Computed values

At the DFT-r2SCAN level, Y2Th (space group R-3m) shows an Im ε_inter at ħω = 0.5 eV of 84, an Im ε_inter at ħω = 0.75 eV of 58, an Im ε_inter at ħω = 1 eV of 41, an Im ε_inter at ħω = 1.25 eV of 29, an Im ε_inter at ħω = 1.5 eV of 28 and an Im ε_inter at ħω = 2 eV of 29.
At the DFT-r2SCAN level, CrFe3 (space group Cmmm) shows an electric field gradient Vzz at Cr of -0.78 ×10²¹ V/m², a Cr quadrupolar asymmetry parameter ηQ of 0.34, an absolute value of eQV_zz/h at the chromium nucleus of 2.84 MHz and a highest-frequency Cr NQR line of 1.45 MHz.